crystal, space group, theory, result
RbNaNb2O6, Pm, G0W0 from r²SCAN, least direct gap by G0W0 from r2SCAN 4.12 eV; excess of the least direct gap over the band gap by G0W0 from r2SCAN 0.38 eV
LiBePdBr5, Pm, r²SCAN+rVV10, static permittivity 6
Li2Te2O5, P21/c, HSE06 hybrid DFT, calculated least direct gap 4.45 eV
KSn2, P63/mmc, r2SCAN meta-GGA, density 4.92 g/cm³; energy above competing phases 49 meV/atom; cohesive energy 2.67 eV/atom; states at Fermi level 0.39 per eV per atom